Simulation summary

| compound | symmetry | case | functional | remark | result | lab value |
|---|---|---|---|---|---|---|
| Ba1 P2 Si2 | P42mc, no. 105 | - | HSE06+SOC | - | intrinsic Seebeck coefficient along the a axis at 900 K -42 μV/K; thermoelectric power of the undoped crystal parallel to the c axis at 900 K 446 μV/K | - |
| SnWO4 | P213 | - | r²SCAN | - | energy above hull (E_hull) 28 meV per atom; E_coh per atom 5.76 eV/atom; crystallographic density Dx 6.10 g cm⁻³; spin-orbit-corrected formation energy per atom -1.983 eV/atom | SnWO4 (phase not stated): formation enthalpy -1163 kJ/mol (298 K) |
| Ba3 C5 F2 La2 O15 | C2/m, no. 12 | - | r²SCAN | without LO-TO splitting | top zone-centre optical mode 1538 cm^-1 | - |
| As1 Ta1 | I41md, no. 109 | - | r²SCAN | may be too low, without LO-TO splitting | max. phonon frequency 281 cm^-1 | - |
| Cs2 F6 K1 Rh1 | Fm-3m, no. 225 | holes | r2SCAN+SOC | The holes are so heavy that they may hop rather than move in bands, which the calculation assumes | Seebeck coefficient (1e+18 cm⁻³ doping, 600 K) 837 μV/K; Seebeck coefficient (1e+19 cm⁻³ doping, 600 K) 638 μV/K; Seebeck coefficient (1e+20 cm⁻³ doping, 600 K) 440 μV/K; Seebeck coefficient (1e+21 cm⁻³ doping, 600 K) 239 μV/K | - |
| Ba1 Pd1 Sb2 | Cmcm, no. 63 | - | PBEsol+SOC | - | maximum phonon energy 22 meV | - |
| Ba3 F2 Mn2 O14 V4 | C2/m, no. 12 | - | r2SCAN+U | - | single-axis rms displacement u_rms (Ba, 298 K) 0.099 Å; single-axis rms displacement u_rms (Mn, 298 K) 0.091 Å; single-axis rms displacement u_rms (V, 298 K) 0.085 Å; single-axis rms displacement u_rms (O, 298 K) 0.112 Å; single-axis rms displacement u_rms (F, 298 K) 0.107 Å | - |
| Al2SnO5 | Cmcm | holes | r2SCAN+SOC | - | peak thermoelectric power factor per relaxation time at 300 K 31 ×10¹⁰ W/(m K² s); peak thermoelectric power factor per relaxation time at 600 K 40 ×10¹⁰ W/(m K² s); peak thermoelectric power factor per relaxation time at 900 K 41 ×10¹⁰ W/(m K² s) | - |